With r2SCAN, we obtain for Sr3O2 in P4/mmm an E_f of -2.35 eV per atom.
With r2SCAN, we obtain for monoclinic Sr₂MgAlN₃ in #15 a V/N of 15.1 Å3/atom.
With HSE06, we obtain for Ni2InAlO5 in C2/m (remark: the magnetic order is undecided) a largest local moment of 1.73 μB, a saturation magnetization of 0.00 T and an E(lowest non-FM order) − E(FM) of -49 meV per magnetic atom.
With r2SCAN, we obtain for rhombohedral Mn₂SiC in #166 an incompressibility of 187 GPa.